Calculated properties

LaBiSb2 in P4/mmm / r2SCAN+rVV10 / absorption of a small sphere in water (400 to 700 nm): 13 μm²/μm³ / absorption of a small sphere in water (700 to 1350 nm): 3.6 μm²/μm³
orthorhombic platinum silicide / r²SCAN / absorption of a small sphere in water (400 to 700 nm): 10 μm²/μm³ / absorption of a small sphere in water (700 to 1350 nm): 9.0 μm²/μm³
Mg2Ni in I4/mmm / r²SCAN / absorption of a small sphere in water (400 to 700 nm): 14 μm²/μm³ / absorption of a small sphere in water (700 to 1350 nm): 6.4 μm²/μm³
La6Rh2IrPt in R3 / r²SCAN / absorption of a small sphere in water (400 to 700 nm): 15 μm²/μm³ / absorption of a small sphere in water (700 to 1350 nm): 6.1 μm²/μm³